First-principles data

entrance-channel complex of the gas-phase WH3Cl2 + AlH3 → WH4Cl + AlH2Cl exchange reaction, S = 1/2 by ωB97X-D3(BJ) → r_W–Cl (bond cleaved in the reaction) 2.26 Å, W-Cl MBO (bond broken on reaction) 1.14, r_Al–H (bond cleaved in the reaction) 1.73 Å, Al-H MBO (bond broken on reaction) 0.42, W–H distance (bond formed in the reaction) 1.84 Å, MBO of the W–H bond that forms in the reaction 0.51
transition state for the gas-phase protolysis reaction WCl2I3 + HI → WClI4 + HCl, on the doublet potential energy surface by ωB97X-D3(BJ) → breaking W–Cl bond length 2.50 Å, MBO(W–Cl) for the breaking bond 0.68, breaking H–I bond length 1.79 Å, MBO(H–I) for the breaking bond 0.60, W-I distance (forming bond) 2.88 Å, Mayer bond order (MBO) of the W–I bond being formed 0.59